First-principles data

Calculations on the P-doped a-Ti₀.₅₀(Si,Ge)0.50/Si₀.₅Ge₀.₅ interface (sample 2, dopant on Si site 3 in layer 2, coordination 1 Ti + 2 Ge + 2 Si) with PET-MAD (a learned potential, unrelaxed) yield a segregation energy E_seg from the bulk of -0.237 eV. Calculations on the (112̄3) ruthenium grain boundary with LDA (SIESTA, on a learned potential's structure, single-ζ) yield a specific resistance AR of 0.5955 fΩ m².